Calculated properties

| Compound | Space group | Functional | Result | expt. |
|---|---|---|---|---|
| In2Ga2SiTe4 | P-4 | r²SCAN+rVV10 | ρ_calc 5.36 g/cm3; atomization energy per atom 3.24 eV atom⁻¹ | - |
| WSi2N4 | P-6m2 | r²SCAN | ρ_calc 6.22 g/cm3; energy relative to competing phases 5 meV/atom; atomization energy per atom 6.31 eV atom⁻¹ | - |
| Ti16O31 | Cm | r²SCAN+U | ρ_calc 4.12 g/cm3; energy relative to competing phases 46 meV/atom | - |
| Ru4TlSb9Te3 | R3 | r²SCAN | ρ_calc 8.40 g/cm3; energy relative to competing phases -1 meV/atom; atomization energy per atom 3.64 eV atom⁻¹ | - |
| ZrNbN | P4/mmm | r²SCAN | ρ_calc 7.70 g/cm3; energy relative to competing phases 15 meV/atom; atomization energy per atom 6.92 eV atom⁻¹; N(E_F) 0.57 per eV per atom | - |
| Ag3SnGe3SiP6 | I222 | r²SCAN+rVV10 | ρ_calc 5.16 g/cm3; energy relative to competing phases 35 meV/atom; atomization energy per atom 3.72 eV atom⁻¹ | - |
| KI | Fm-3m | r²SCAN+rVV10 | ρ_calc 3.21 g/cm3; energy relative to competing phases -277 meV/atom; atomization energy per atom 2.88 eV atom⁻¹ | density = 3.12 g/cm³ (cubic, 298 K), cohesive energy = 2.71 eV per atom (NaCl structure) |
| NiSn | P63/mmc | r²SCAN | ρ_calc 8.67 g/cm3; energy relative to competing phases -3 meV/atom; atomization energy per atom 4.17 eV atom⁻¹; N(E_F) 0.48 per eV per atom | - |
| Sc2HfB6 | R-3m | r²SCAN | ρ_calc 6.17 g/cm3; atomization energy per atom 6.69 eV atom⁻¹; N(E_F) 0.229 per eV per atom | - |
| La4ThPo5 | I4/m | r²SCAN | ρ_calc 8.43 g/cm3; energy relative to competing phases 70 meV/atom; atomization energy per atom 4.57 eV atom⁻¹; N(E_F) 0.81 per eV per atom | - |
| BaCaSi4 | I-4m2 | r²SCAN | ρ_calc 3.47 g/cm3; energy relative to competing phases 77 meV/atom; atomization energy per atom 4.17 eV atom⁻¹; N(E_F) 0.29 per eV per atom | - |
| MnSc4Zr3N8 | R-3m | r²SCAN | ρ_calc 5.56 g/cm3; energy relative to competing phases 14 meV/atom; atomization energy per atom 6.59 eV atom⁻¹; N(E_F) 0.15 per eV per atom | - |
| Y5Mo2O12 | C2 | r²SCAN+U | ρ_calc 5.48 g/cm3; energy relative to competing phases -6 meV/atom | - |
| Y2Sc4Si6O21 | C2/m | r²SCAN | ρ_calc 3.62 g/cm3; energy relative to competing phases 7 meV/atom; atomization energy per atom 6.85 eV atom⁻¹ | - |
| LiMgB4 | P6/mmm | r²SCAN | ρ_calc 2.22 g/cm3; energy relative to competing phases 126 meV/atom; atomization energy per atom 4.78 eV atom⁻¹; N(E_F) 0.22 per eV per atom | - |
| BaIrF6 | R-3 | r²SCAN | ρ_calc 6.43 g/cm3; energy relative to competing phases -118 meV/atom; atomization energy per atom 4.53 eV atom⁻¹ | - |